First-principles data

1. orthorhombic Ru2Mo2TaTi2 [Pnma]: r2SCAN mean energy of a set of vacancies 2.92 eV
2. orthorhombic AlSc2Te [Cmcm]: r2SCAN shear modulus 40 GPa, Young's modulus 100 GPa